Simulation summary

Q: What does DFT (PBE) give for neutral antisite Ni on the Pd sublattice (NiPd) in CoFe5Ni2Pd2 (P2/m) (30-atom cell, chemical potentials of the pure elements)?
A: The formation enthalpy is 0.0 eV.

Q: What does rVV10 give for a neutral Sb vacancy (VSb) (next to 6 Te) in GeS2Sb2Te2 (R3m) (28-atom cell, chemical potentials of the pure elements)?
A: The formation enthalpy is 1.2 eV.

Task: estimate the MACE-MPA-0 (machine-learned potential) result for a neutral Ir vacancy (VIr) in GeIrPd (P4/nmm) (24-atom cell, chemical potentials of the pure elements) (remark: doubtful: the cell's symmetry or starting geometry may have kept it from a lower structure).
Answer: formation enthalpy 0.1 eV

Q: What does MACE-MPA-0 (machine-learned potential) give for a neutral Hf vacancy (VHf) in HfO4Ti (P2_12_12) (24-atom cell, chemical potentials of the pure elements)?
A: The formation enthalpy is 16.1 eV.

Task: estimate the r2SCAN+SOC result for a neutral Cu vacancy (VCu) (next to 8 Al) in Al6Cu5Ir (Pmmm) (24-atom cell, chemical potentials of the pure elements) (remark: doubtful: it includes the strain energy of another functional's geometry).
Answer: formation enthalpy 0.1 eV

Task: estimate the DFT (PBEsol) result for neutral antisite Zn on the Mg sublattice (ZnMg) in MgO4Zn3 (Pm) (32-atom cell, chemical potentials of the pure elements).
Answer: formation enthalpy 2.5 eV

Q: What does PET-OMAD-S (machine-learned potential) give for a neutral Al vacancy (VAl) (next to 9 Al and 3 Mo) in Al5Mo (R-3c) (Al-rich case, periodic cell with 48 atoms)?
A: The formation enthalpy is 1.4 eV.

Task: estimate the DFT (PBEsol) result for neutral antisite Pd on the Fe sublattice (PdFe) (next to 4 Co, 4 Fe, 2 Ni and 2 Pd) in Co3Fe6Ni2Pd (Cmmm) (24-atom cell, chemical potentials of the pure elements).
Answer: formation enthalpy 0.1 eV

Task: estimate the DFT (PBE) result for a neutral O vacancy (VO) in Na2O4Se (Fddd) (28-atom cell, chemical potentials of the pure elements).
Answer: formation enthalpy 1.2 eV

Q: What does revTPSS give for a neutral Al vacancy (VAl) (site 2 of 2) in Al2GaN3 (P6_3mc) (48-atom cell, chemical potentials of the pure elements) (remark: doubtful: it includes the strain energy of another functional's geometry)?
A: The formation enthalpy is 8.8 eV.

Task: estimate the PET-OMat-S (machine-learned potential) result for neutral interstitial Ge (Ge_i) in CGeSiSn (R3m) (28-atom cell, chemical potentials of the pure elements).
Answer: formation enthalpy 3.8 eV

Task: estimate the PBEsol+D3(BJ) result for a neutral interstitial H atom (H_i) in AlGaIn2O6 (P-6m2) (30-atom cell, chemical potentials of the pure elements) (remark: doubtful: it includes the strain energy of another functional's geometry).
Answer: formation enthalpy 1.2 eV

Q: What does AM05 give for a neutral In vacancy (VIn) (site 3 of 4) in As3In4P (R3m) (32-atom cell, chemical potentials of the pure elements) (remark: doubtful: it includes the strain energy of another functional's geometry)?
A: The formation enthalpy is 3.9 eV.

Task: estimate the DFT (r2SCAN) result for a neutral C-on-N antisite in Hf2ZrCN2 (P-3m1) (24-atom cell, from the pure elements).
Answer: formation enthalpy 1.5 eV

Q: What does DFT (r2SCAN) give for neutral interstitial O (O_i) in HfO4Si (Pmn2_1) (48-atom cell, chemical potentials of the pure elements)?
A: The formation enthalpy is 2.1 eV.

Task: estimate the DFT (r2SCAN) result for a neutral S vacancy (VS) (site 4 of 5) in Mo4S5Te3 (P3m1) (36-atom cell, chemical potentials of the pure elements) (remark: doubtful: it includes the strain energy of another functional's geometry).
Answer: formation enthalpy 3.4 eV